r2SCAN gives SbTe2 in P-3m1 (element: Sb) a range of the isomer shifts of ¹²¹Sb's sites of 0.00 mm/s and a quadrupole coupling of ¹²¹Sb of 0.31 mm/s. r2SCAN+rVV10 predicts that As1 Sb3 Zr5 in P63/mcm, no. 193 (element: Sb) has a range of the isomer shifts of ¹²¹Sb's sites of 0.00 mm/s and a quadrupole coupling of ¹²¹Sb of 4.48 mm/s.